First-principles data

Compound  Space group  Case  Method  Remark  Result
TiN(100) (clean surface)  -  reaction [C4H7O]* + Ru(EtCp)(dmpd) → dmpd* + [C4H7O]Ru(EtCp)* (Ru(EtCp)(dmpd) = (2,4-dimethylpentadienyl)(ethylcyclopentadienyl)ruthenium) at a full inhibitor layer of butanal (bound by butanal → C4H7O* + ½ H2; 5.6 per nm²), 1.78 nm² cell  optB88-vdW//r2SCAN+rVV10  not checked against measurements; from a constrained structure, not a true saddle  transition-state energy (relative to the separated reactants) 5.38 eV; activation barrier (from the adsorbed state) 6.23 eV
vacancy-compensated Dy-doped ZrO2 (monoclinic, P21/c) with 6.25% Dy on cation sites and 1.56% vacancies on O sites  -  stress-free, one quasi-random Zr30Dy2O63 cell  HSE06  not checked against measurements  shortest edge of the pseudocubic cell 5.183 Å; middle edge of the pseudocubic cell 5.207 Å; longest edge of the pseudocubic cell 5.345 Å
sapphire (Al2O3)  -  As_O, charge 0, spin 1/2, about C2 symmetry, nucleus: As with 4 Al at 2.15 to 2.28 Å, part of the defect and with the most spin  DD-PBE0 on HSE06 geometries  the isotropic part lacks core polarization  isotropic ⁷⁵As hyperfine coupling a -2.68 MHz; axial ⁷⁵As hyperfine coupling b (A∥ = a + 2b) 266 MHz
CoSi2  Fm-3m, No. 225  Sn impurity, rich limits set by the pure elements or spontaneous vacancies, ignoring other compounds  PBEsol on r2SCAN geometries  the same calculation in r2SCAN missed its lab check; this route is in doubt  equilibrium activation energy of diffusion by Si vacancies, from its most stable site (Co-rich) 2.73 eV; equilibrium activation energy of diffusion by Si vacancies, from its most stable site (Si-rich) 3.60 eV